First-principles data

r²SCANh run on IrTaO4 (iridium tantalum oxide) (space group No. 18) finished: low-frequency dielectric constant = 90.9
HSE06 run on K2Hf3O6(O2) (space group No. 11) finished: low-frequency dielectric constant = 10.8
r²SCAN run on Ba3W2O9 (space group R-3c) finished: low-frequency dielectric constant = 17.6
HSE06 run on MoO3 (molybdenum oxide) (space group No. 19) finished: low-frequency dielectric constant = 20.4; vs experimental value: MoO3 (Pnma): static permittivity = 20 (300 K, average over directions)
r²SCAN run on Si3C4 (space group No. 33) finished: low-frequency dielectric constant = 11.7
PBE0 run on π-LuBO3 finished: low-frequency dielectric constant = 11.9
r²SCANh run on K7NaNb8O16F16 (space group No. 1) finished: low-frequency dielectric constant = 14.0
r²SCAN+rVV10, with HSE06's ε∞ run on La4O4(O2)3 (space group No. 12) finished: low-frequency dielectric constant = 16.0
r²SCANh run on HgZn4Si5As10 (space group No. 1) finished: low-frequency dielectric constant = 12.8
r²SCAN+U, with PBEsol+U's ε∞ run on FeTi6SbO16 (space group No. 12) finished: low-frequency dielectric constant = 107.5
r²SCANh run on BaPbTi2O6 (barium lead titanium oxide) (space group No. 160) finished: low-frequency dielectric constant = 134.9
r²SCAN+U, with HSE06's ε∞ run on NaBiFeTaO6 (space group No. 146) finished: low-frequency dielectric constant = 55.0